DFT results

- gas-phase dissociation i-C3F7 → CF3CF + CF3, parent molecule: heptafluoroisopropyl radical: ωB97M-V//ωB97X-D3(BJ) (remark: not checked against measurements) dissociation energy at 0 K 3.73 eV